Calculated properties

1. Mn2Pd3 (I4/mmm, No. 139): r²SCAN density 9.65 g/cc, decomposition energy (negative if stable) 18 meV/atom, cohesive energy per atom 4.23 eV per atom, N(EF) 0.28 per eV per atom